r2SCAN run on ScNiSn2 in Cmcm finished: ε_2^inter(3 eV) = 18, ε_2^inter(5 eV) = 12
r2SCAN run on Sc3Au4Zn2In2 in P-3m1 finished: ε_2^inter(3 eV) = 10, ε_2^inter(5 eV) = 7.9
r2SCAN run on Ba4Ir3O10 in Cmce finished: ε_2^inter(3 eV) = 1.7, ε_2^inter(5 eV) = 3.7
r2SCAN run on HfTiNi4Al2 in P4/mmm finished: ε_2^inter(3 eV) = 14, ε_2^inter(5 eV) = 11
r2SCAN run on Y3Pt3In2Sn in Amm2 finished: ε_2^inter(0.5 eV) = 27, ε_2^inter(0.75 eV) = 17, ε_2^inter(1 eV) = 15, ε_2^inter(1.25 eV) = 16, ε_2^inter(1.5 eV) = 21, ε_2^inter(2 eV) = 19
r2SCAN+rVV10 run on Sr2CaPt in Cmcm finished: ε_2^inter(3 eV) = 3.9, ε_2^inter(5 eV) = 3.7
r2SCAN+rVV10 run on TeSe in I4/m finished: ε_2^inter(0.5 eV) = 77, ε_2^inter(0.75 eV) = 47, ε_2^inter(1 eV) = 30, ε_2^inter(1.25 eV) = 17, ε_2^inter(1.5 eV) = 11, ε_2^inter(2 eV) = 10
r2SCAN run on Mg14GaAl in Amm2 finished: ε_2^inter(0.5 eV) = 187, ε_2^inter(0.75 eV) = 131, ε_2^inter(1 eV) = 76, ε_2^inter(1.25 eV) = 45, ε_2^inter(1.5 eV) = 27, ε_2^inter(2 eV) = 11
r2SCAN run on Sr4AuIn3 in P4/mmm finished: ε_2^inter(0.5 eV) = 62, ε_2^inter(0.75 eV) = 29, ε_2^inter(1 eV) = 16, ε_2^inter(1.25 eV) = 19, ε_2^inter(1.5 eV) = 14, ε_2^inter(2 eV) = 9.1
r2SCAN run on ZrPd2 in I4/mmm finished: ε_2^inter(3 eV) = 16, ε_2^inter(5 eV) = 11
r2SCAN run on Ta2WRh9 in P4/mmm finished: ε_2^inter(0.5 eV) = 17, ε_2^inter(0.75 eV) = 25, ε_2^inter(1 eV) = 46, ε_2^inter(1.25 eV) = 37, ε_2^inter(1.5 eV) = 38, ε_2^inter(2 eV) = 44
r2SCAN run on SrMg2Pt4Ge4 in I-42m finished: ε_2^inter(3 eV) = 14, ε_2^inter(5 eV) = 7.3
r2SCAN run on Nb3CuC in Cmcm finished: ε_2^inter(0.5 eV) = 51, ε_2^inter(0.75 eV) = 42, ε_2^inter(1 eV) = 34, ε_2^inter(1.25 eV) = 33, ε_2^inter(1.5 eV) = 30, ε_2^inter(2 eV) = 25
r2SCAN run on Y6Mg2ON in Fm-3m finished: ε_2^inter(0.5 eV) = 26, ε_2^inter(0.75 eV) = 27, ε_2^inter(1 eV) = 20, ε_2^inter(1.25 eV) = 21, ε_2^inter(1.5 eV) = 11, ε_2^inter(2 eV) = 14
r2SCAN run on Ti2IrPd in P4/mmm finished: ε_2^inter(0.5 eV) = 58, ε_2^inter(0.75 eV) = 57, ε_2^inter(1 eV) = 46, ε_2^inter(1.25 eV) = 34, ε_2^inter(1.5 eV) = 24, ε_2^inter(2 eV) = 20
r2SCAN run on Cu2Au3Zn in Cmmm finished: ε_2^inter(3 eV) = 7.1, ε_2^inter(5 eV) = 4.6
r2SCAN run on ScRh2B3 in Cmcm finished: ε_2^inter(0.5 eV) = 38, ε_2^inter(0.75 eV) = 32, ε_2^inter(1 eV) = 23, ε_2^inter(1.25 eV) = 19, ε_2^inter(1.5 eV) = 19, ε_2^inter(2 eV) = 21
r2SCAN run on Pt4GaGe in P4/mmm finished: ε_2^inter(0.5 eV) = 19, ε_2^inter(0.75 eV) = 28, ε_2^inter(1 eV) = 35, ε_2^inter(1.25 eV) = 32, ε_2^inter(1.5 eV) = 28, ε_2^inter(2 eV) = 22
r2SCAN+rVV10 run on HfInBi2 in R-3m finished: ε_2^inter(0.5 eV) = 28, ε_2^inter(0.75 eV) = 28, ε_2^inter(1 eV) = 26, ε_2^inter(1.25 eV) = 26, ε_2^inter(1.5 eV) = 28, ε_2^inter(2 eV) = 28
r2SCAN run on HfPtGa6 in R-3m finished: ε_2^inter(3 eV) = 20, ε_2^inter(5 eV) = 7.9
r2SCAN run on Hf2Al in I4/mcm finished: ε_2^inter(0.5 eV) = 48, ε_2^inter(0.75 eV) = 35, ε_2^inter(1 eV) = 26, ε_2^inter(1.25 eV) = 21, ε_2^inter(1.5 eV) = 18, ε_2^inter(2 eV) = 14
r2SCAN run on La2Sc4Si3O2 in I4/mmm finished: ε_2^inter(3 eV) = 11, ε_2^inter(5 eV) = 6.4
r2SCAN+rVV10 run on La2Tc2Cl in P63/mmc finished: ε_2^inter(0.5 eV) = 12, ε_2^inter(0.75 eV) = 28, ε_2^inter(1 eV) = 28, ε_2^inter(1.25 eV) = 17, ε_2^inter(1.5 eV) = 20, ε_2^inter(2 eV) = 13
r2SCAN run on Y3Pd8In in R3m finished: ε_2^inter(3 eV) = 12, ε_2^inter(5 eV) = 7.2
r2SCAN run on Y6Ni2Bi in Immm finished: ε_2^inter(3 eV) = 12, ε_2^inter(5 eV) = 5.9
r2SCAN run on La2Mg4NiIr in Amm2 finished: ε_2^inter(3 eV) = 14, ε_2^inter(5 eV) = 4.5
r2SCAN run on Pd4Zn5Al in C2/m finished: ε_2^inter(0.5 eV) = 84, ε_2^inter(0.75 eV) = 47, ε_2^inter(1 eV) = 25, ε_2^inter(1.25 eV) = 11, ε_2^inter(1.5 eV) = 5.8, ε_2^inter(2 eV) = 3.1
r2SCAN run on Nb6NiRu in I4/mmm finished: ε_2^inter(3 eV) = 19, ε_2^inter(5 eV) = 15
r2SCAN run on LiBa2Ag4Al5 in Amm2 finished: ε_2^inter(3 eV) = 12, ε_2^inter(5 eV) = 4.6
r2SCAN run on CrNi6Ir in I4/mmm finished: ε_2^inter(3 eV) = 15, ε_2^inter(5 eV) = 5.7
r2SCAN run on V5P3 in P63/mcm finished: ε_2^inter(0.5 eV) = 90, ε_2^inter(0.75 eV) = 65, ε_2^inter(1 eV) = 51, ε_2^inter(1.25 eV) = 35, ε_2^inter(1.5 eV) = 30, ε_2^inter(2 eV) = 26
r2SCAN run on Y2IrCu2 in C2/c finished: ε_2^inter(0.5 eV) = 64, ε_2^inter(0.75 eV) = 49, ε_2^inter(1 eV) = 36, ε_2^inter(1.25 eV) = 26, ε_2^inter(1.5 eV) = 22, ε_2^inter(2 eV) = 18